Computed values

r2SCAN gives an In atom (with a share of the trapped electrons; neighbours O at 2.08, 2.13, 2.16 and 2.19 Å; nearest metal In at 2.90 Å; 4.51 Å from the defect) at interstitial H (charge -1; as a hydroxyl; nearest metals Ga at 2.4 Å, In at 2.5 Å, In at 2.8 Å, In at 3.0 Å and In at 3.6 Å) in amorphous phase of In-Ga-Zn-O with 3:2:1 cation stoichiometry (remark: such values missed their lab check, which had only other elements; a learned potential made the glass; it may ionize in a larger cell; metals trap two of the electrons, and in HSE06 such forms are almost never as stable as charge +1) a C_Q(¹¹⁵In) of 121 MHz and an EFG asymmetry parameter η of 0.46. r2SCAN on HSE06 geometries gives the complex formed by a zirconium-on-hafnium substitution and an oxygen self-interstitial in monoclinic HfO2 (charge +1, spin 1/2, about C1 symmetry, nucleus: Hf with 7 O at 2.05 to 2.26 Å, 3.22 Å from the atom with the most spin) (remark: this charge is never the stable one; the isotropic part lacks core polarization) a Hf-177 isotropic HFCC of -6.14 MHz and a ¹⁷⁷Hf anisotropic hyperfine parameter b (A∥ = a + 2b) of 0.43 MHz. PBEsol on HSE06 geometries predicts that Be on Si's site next to Sc on Si's site in 4H-SiC (P63mc) (4H polytype, charge 0, spin 1/2, on the quasi-cubic site of Si and the quasi-cubic site of Si, about C1 symmetry, nucleus: Si with 3 C at 1.81 to 1.83 Å, 2.93 Å from the atom with the most spin) (remark: the isotropic part lacks core polarization) has an isotropic HFCC of ²⁹Si of -9.56 MHz and an A_dip(²⁹Si) (A∥ = A_iso + 2A_dip) of -5.82 MHz. HSE06 predicts that F on O's site in amorphous Ga-Zn oxide (Ga:Zn = 2:1) (at an O site originally bonded to Ga at 1.89 Å, Ga at 1.93 Å, Ga at 1.96 Å) (remark: a learned potential made the glass; not checked against measurements; one site in one model; includes a lasting rearrangement of the glass) has a Fermi level, counted upwards from the conduction band minimum, at which the ion takes two electrons and parts into a neutral O vacancy and a distant ion (charge +1) of 0.50 eV. RPBE ΔSCF on r2SCAN+rVV10 geometries gives an N atom (in C2H6N; bonded to 2 C, and to Ti of the surface) of the adsorbed product of the step Zr(NMe2)4 → Zr(NMe2)3* + NMe2* on clean (100)-oriented TiN surface (adsorbate coverage of 0.86 per nm²) (remark: not checked against measurements; the program warned about the relaxation's electronic state; the product may have lower forms; the hole is probably overscreened in this small cell) a N 1s XPS chemical shift vs. N bonded to 2 C and Zr in gas-phase Zr[N(CH3)2]4 (adsorbate-free surface work function added) of -2.22 eV. HSE06 ΔSCF on r2SCAN+rVV10 geometries gives a Cl atom (in Cl3HOV; bonded to V; one of 2 alike) of the adsorbed product of the step O-H* + VOCl3 → O-VCl3(OH)* on (101)-oriented α-cristobalite SiO2 with a single-silanol surface concentration of 4.9 × 10¹⁴ cm⁻² (adsorbate coverage of 0.61 per nm²) (remark: its lab check passed, but had no case like this; the product may have lower forms) a Cl 2p3/2 core-level binding energy (CLBE, from the surface's pre-adsorption vacuum level, aligned to one measured peak) of 204.62 eV. r2SCAN+rVV10 gives the band of the Al-O stretch of OH bonded to two Al and Ru (2 modes per cell) at the reacting site after the step Ru(dmbd)(CO)3 → Ru(dmbd)(CO)2* + CO (dmbd = 2,3-dimethylbutadiene) on hydroxylated α-Al2O3(0001) surface with 15.3 bridging OH groups per nm² (simulation cell of 1.4 nm²) (remark: the product may have lower forms) an average length of the stretching bonds of 1.878 Å, a bond-parallel Cartesian force constant k∥ between the two bonded atoms of 6.5 eV/Å² and a share of the assigned vibration in the band of 32 %. DD-PBE0 on HSE06 geometries gives the complex formed by a gallium-on-zirconium substitution and a titanium-on-zirconium substitution in monoclinic ZrO2 (charge 0, spin 1/2, about C1 symmetry, nucleus: O with 3 Zr at 2.05 to 2.15 Å, 2.66 Å from the atom with the most spin) (remark: a lower, rearranged state exists) an isotropic ¹⁷O hyperfine constant A_iso of -3.43 MHz, a ¹⁷O anisotropic HFCC A_aniso (A∥ = A_iso + 2A_aniso) of -4.35 MHz, a ¹⁷O quadrupole coupling constant of -0.86 MHz and a N↑ − N↓ in the atom's Voronoi cell of 0.023 electrons. LAK on r2SCAN geometries gives an O atom (bonded to 1 In and 2 Ga; 2.79 Å from the defect) at an O vacancy holding one H (charge -1; as H on metal; the missing O was bonded to 2 Ga and 2 Zn; nearest metals Ga at 1.8 Å, Zn at 2.2 Å, Ga at 2.4 Å, Zn at 3.3 Å and Ga at 3.6 Å) in amorphous phase of In-Ga-Zn-O with 1:3:2 cation stoichiometry (remark: such values missed their lab check; a learned potential made the glass; metals trap two of the electrons, and in HSE06 such forms are almost never as stable as charge +1) a ¹⁷O quadrupole coupling C_Q (eQV_zz/h) of 4.48 MHz. r2SCAN+rVV10//rev-vdW-DF2 predicts that CH3O on (211)-oriented iridium with a preadsorbed MeCp density of 1.6 × 10¹⁴ cm⁻² (A = 1.82 nm²) (remark: the same calculation in rev-vdW-DF2 missed its lab check on clean surfaces) has a formation energy relative to CH4(g), H2O(g) and H2(g) of 0.35 eV. HSE06 predicts that Cu on In's site in zinc-blende InP (F-43m) (net spin 2 μB at charge 0 and 1 μB at charge -1) (remark: such energies were too low in their lab check) has a vertical emission energy for radiative capture of an electron by the defect in charge state 0 of 1.01 eV and a vertical absorption energy for exciting a valence band electron to the defect at charge 0 of 0.34 eV. r2SCAN+rVV10//rev-vdW-DF2 predicts that RhCl3* → RhCl2* + Cl* on Rh(111) already carrying 9.9 × 10¹⁴ CO/cm² (A = 1.01 nm²) (remark: the same calculation in rev-vdW-DF2 missed its lab check on clean surfaces' barriers; the slab's lower magnetic state isn't used; the clean surface's value is doubtful) has a TS energy shift, covered minus clean surface, gas-referenced of 3.26 eV. r2SCAN+rVV10 gives a surface O atom (bonded to 2 Zn, and to Sn of the adsorbate; 0.2 Å above the adsorbate-free surface's top heavy atom) beside the adsorbed product of the step O-H* + Sn(iPr)(NMe2)3 → O-Sn(iPr)(NMe2)2* + HNMe2 on hydroxylated wurtzite ZnO(0001) (5.6 bridging OH/nm²) (adsorbate coverage of 0.92 per nm²) (remark: the slab has an unscreened polarization field; the product may have lower forms) a shortest O–Zn bond length of 2.00 Å, a max. O-Zn bond distance of 2.26 Å and an O(surface)-Sn(adsorbate) bond distance of 1.98 Å. ωB97X-D3(BJ) gives the reactant complex of the gas-phase ligand exchange SiCl2(CH3)2 + Al(CH3)3 → SiCl(CH3)3 + Al(CH3)2Cl (singlet) an entropy with respect to the infinitely separated reactants (298 K, 1 bar) of -157.7 J/(mol K) and a sum of Hirshfeld atomic charges Σq over the fragment from reactant 1 of 0.22 e. r2SCAN gives Fe_i diffusion in c-BN (path: the lowest for long-range travel, charge 0) (remark: a rival form or path lies close; not checked against measurements) a ΔP_min, lowest principal value of the transition-state elastic dipole tensor less the orientational average of the ground-state one (P > 0 for expansion) of -23.0 eV, a middle principal value of the elastic dipole difference between the transition state and the orientational average of the ground state, positive for expansion of 8.3 eV and a largest principal value of the saddle-point elastic dipole tensor relative to the orientationally averaged ground-state dipole tensor (positive for lattice expansion) of 22.5 eV. r2SCAN+rVV10//rev-vdW-DF2 predicts that adsorbed AlH2Cl on the Al/Cu-terminated (001) facet of the η2 phase of CuAl (lattice parameters a > c > b) (remark: the same calculation in rev-vdW-DF2 missed its lab check on binding energies) has a free energy of adsorption with harmonic vibrational contributions at 200 °C and 10 Pa of -1.06 eV, a free energy of adsorption with harmonic vibrational contributions at 300 °C and 10 Pa of -0.80 eV and a free energy of adsorption with harmonic vibrational contributions at 400 °C and 10 Pa of -0.55 eV. DD-RSH-CAM predicts that a silver-on-magnesium substitution in MgZnO2 (Pmc2_1, no. 26) (ordered alloy) (remark: this charge state isn't settled) has a closest silver–oxygen distance, charge state +3 of 2.09 Å and an Ag displacement from the ideal lattice site, charge state +3 of 0.02 Å. HSE06 gives a chromium-on-lanthanum substitution in hexagonal La2O3 (P-3m1, no. 164) (total spin moment of 2 μB in the +1 charge state and 3 μB in the 0 charge state) (remark: the host also self-traps holes; from an extrapolated curve; such barriers missed their lab check, and real ones can be far lower) a classical barrier for hole capture at charge state 0 (configuration-coordinate diagram) of 0.27 eV. r2SCAN on HSE06 geometries gives the complex formed by a substitutional selenium dopant and a substitutional selenium dopant in Si (charge +1, spin 1/2, about D3d symmetry, nucleus: Si with 4 Si at 2.35 to 2.36 Å, 5.86 Å from the atom with the most spin, mean of 12 alike) (remark: probably depends on the cell's size; sensitive to the k-mesh) a N↑ − N↓ in the atom's Voronoi cell of 0.006 electrons. r2SCAN+rVV10 predicts that a C atom (bonded to 3 H and O) of intact adsorbed MeOH on hydroxylated β-Ga2O3(010), with 5.8 terminal OH and 5.8 bridging OH per nm² (coverage 0.73 per nm²) has a d(C–H) of 1.09 Å, a d(C–O) of 1.44 Å and a height along the surface normal, measured from the adsorbate-free slab's topmost heavy atom of 0.8 Å. r2SCAN predicts that the complex formed by a boron-on-silicon substitution and an oxygen vacancy in zircon-type HfSiO4 (charge 0, Cs symmetry, local vibrational mode: the highest of 2) (remark: its lab check passed, but had no case like this) has a harmonic frequency ω of 1223 cm^-1, a harmonic LVM frequency for ¹⁰B instead of ¹¹B at the defect B site of 1265 cm^-1 and a ¹⁸O-labelled mode wavenumber in the harmonic approximation (label replacing one ¹⁶O at 1.39 Å from the B of the defect) of 1215 cm^-1. HSE06 gives an interstitial cobalt atom in Ga3AlP4 (P-43m, no. 215) (ordered alloy) (remark: a lower state may be missing; this method missed its lab check on levels) a zero-phonon transition energy for hole capture by the q = 0 defect of 1.93 eV, a lattice reorganization energy λ (h⁺ capture, initial q = 0) of 0.36 eV, a PL peak position for radiative hole capture by the 0 charge state of 1.57 eV and a free-to-bound emission linewidth at 300 K (hole capture in charge state 0) of 0.33 eV. HSE06 on r2SCAN geometries gives an O atom (bonded to 3 Ga; 3.53 Å from the defect) at interstitial H (charge +1; as a hydroxyl; nearest metals Ga at 2.4 Å, Ga at 2.5 Å, Ga at 2.7 Å, Ga at 3.1 Å and Ga at 3.4 Å) in amorphous gallium-zinc oxide (5:1 Ga:Zn) (remark: such values missed their lab check; a learned potential made the glass; includes a lasting rearrangement of the glass) a ¹⁷O quadrupole coupling C_Q (eQV_zz/h) of 6.81 MHz. r2SCAN molecular dynamics gives the recoil ejection of N from the surface of bare (10-10)-oriented GaN surface (PKA: N with 4 N–Ga bonds to the surface, depth from topmost atom: 0.91 Å, direction: outward normal, cell: 0.99 nm², temperature: 0 K) (remark: not checked against measurements) a minimum recoil energy for ejection of 8.92 eV and a recoil threshold energy normalised by the frozen-atom removal energy of 1.09. LDA predicts that nonstoichiometric perovskite BaZrO3 missing 1 Ba and 1 O per 8-formula-unit supercell (lowest-energy configuration found, zero stress, Amm2, pseudocubic axes a ≤ b ≤ c) (remark: not checked against measurements) has a lattice parameter a of 4.125 Å, a length of lattice vector b of 4.125 Å, a lattice parameter c of 4.159 Å, a Vf.u. of 70.78 Å³, a mean angle subtended at a shared anion by adjacent octahedral cations of 169.6 deg and a largest absolute difference between a cell angle and 90° of 0.2 deg. HISS gives As_Si at the N_2O≡Si• dangling-bond site near the Si4O5N2/Si(001) interface (distance from interface 1 into the amorphous Si4O5N2: 4.1 Å) (remark: one site in one model; shallow levels aren't counted) an equilibrium charge state at EF = E_VBM of Si of 0.00 e and a thermodynamically stable charge state for EF at the Si CBM of -1 e. LC-ωPBE-D3(BJ)/SMD//B3LYP-D4 gives F⁻-induced cleavage of the Si-C bond of SiF3-C2H5 in water (cluster model of an as-deposited or plasma-treated low-k film) (3 added explicit waters, c(etchant) = 1 mol/L, along the associative path) (remark: this method missed its lab check) a free energy of the pre-reaction complex with respect to the isolated reactants at 25 °C of 39.9 kJ mol⁻¹, a Gibbs energy of the first transition state relative to the separated reactants (Si-F forms and Si-O forms, 25 °C) of 94.2 kJ/mol, a relative Gibbs energy of the intermediate adduct (25 °C, separated reactants taken as zero) of 32.1 kJ mol⁻¹, a Gibbs energy at 25 °C of the second transition state, where the Si–C bond is cleaved and hydrogen is transferred, referenced to infinitely separated reactants of 129.6 kJ mol⁻¹ and a ΔG of the product complex vs. separated reactants (25 °C) of -98.9 kJ mol⁻¹. r2SCAN+rVV10 gives wurtzite ZnO:Y with 12.5% cation-site substitution and 6.25% of cation sites vacant for charge compensation (zero pressure, one Zn39Y6O48 SQS) (remark: not checked against measurements) a lattice parameter a of 3.247 Å and a lattice constant c of 5.223 Å. rev-vdW-DF2 gives F absorbed interstitially below the ferromagnetic Co(0001) surface (2.1 × 10¹⁴ F atoms/cm², most stable position down to a depth of 2.15 Å) a h_F above the clean-surface top atomic plane of -0.88 Å, a r(F–nearest Co) of 1.94 Å, a q_Bader(F) of -0.72 e and a magnetic moment change of the slab of 1.1 μB. HSE06 predicts that nitrogen vacancy near the interface of (1-100)-oriented GaN with SiO2 (1.7 Å deep in GaN, measured from interface 1, 4-fold coordinated by Ga) (remark: one site in one model) has a spin-only total magnetic moment of the supercell, charge state -3 of 0.00 μB and a shortest Ga-Ga distance across the vacancy in charge state -3 of 2.47 Å. r2SCAN+rVV10 predicts that an unsupported 6-cation-layer slab model of the rutile (P42/mnm) SnO2 (110) surface (1 Ge_Sn in a bare 2×1 cell of 43 Å², dopants in the innermost layers) (remark: not checked against measurements) has an average ECN of Ge of 6.0, an average nearest-neighbor bond length of Ge of 1.946 Å, a mean Ge Bader charge of 2.52 e and a mean bond-vector change far from the dopant atoms of 0.01 Å. r2SCAN+rVV10//rev-vdW-DF2 gives (CH3)3CNH2(ads) → CH3C(CH2)(CH3)NH2(ads) + H(ads) on Mo(110) at a PhEt precoverage of 1.7 nm⁻² (1.75 nm² cell, PhEt: ethylbenzene) (remark: the same calculation in rev-vdW-DF2 missed its lab check on clean surfaces' barriers; the layer rearranges into a higher form than its reference, and a lower one may exist; the search may have missed a lower arrangement of the layer; the clean surface's cell may differ in width) a TS energy shift, covered minus clean surface, gas-referenced of 0.50 eV.